Compound & Space group & System & Theory & Remark & Result \\
\hline
Y3Zr2N4(02-27) surface & P-3m1, No. 164 & - & PBEsol & - & surface energy 1.2 J/m2 \\
NaGeN & P63mc, No. 186 & gap: own, wavelength: 589, thickness: 500 & r2SCAN+rVV10 with independent particles and r2SCAN+rVV10's gap, where absorption reaches 1 per μm & by direct transitions alone, 0.40 eV above the indirect gap & photon energy at which absorption reaches 1 per μm 2.56 eV \\
Cd2Zn2TeSe3 & C2, No. 5 & - & HSEsol & - & net moment 0.0 μB/atom \\
CaB2C2 & I4/mcm, No. 140 & - & r²SCAN & - & volume 11 Å³/atom \\
LiPb3O6 & R3, No. 146 & - & vdW-DF-cx & - & volume 14 Å³/atom \\
stannite Cu2ZnGeTe4 & - & wavelength: 250, thickness: 10 & PBEsol & only rough, in a semimetal & ratio of the second-greatest to the greatest of the three principal plasma energies 1 \\
Co2P3O10 & P-1 & - & Boltzmann equation in r2SCAN+U & - & share of the lattice thermal conductivity that is tunnelling between modes at 300 K by the Boltzmann equation in r2SCAN+U 25.02 %; mean width of the phonons, as a share of their frequency, in r2SCAN+U at 300 K 3.6 % \\
Tl2Cu2ZrTe4 & C2/m, No. 12 & - & r2SCANh & - & calculated least direct gap 0.38 eV; density 7.45 g/cm³; energy above competing phases 1 meV/atom \\